1. V3Mn [Pm-3n, #223]: r2SCAN interband contribution to ε_2 at 3 eV 18, interband contribution to ε_2 at 5 eV 8.6
2. CaCuZn [Pnma]: r2SCAN interband contribution to ε_2 at 0.5 eV 68, interband contribution to ε_2 at 0.75 eV 47, interband contribution to ε_2 at 1 eV 31, interband contribution to ε_2 at 1.25 eV 21, interband contribution to ε_2 at 1.5 eV 20, interband contribution to ε_2 at 2 eV 16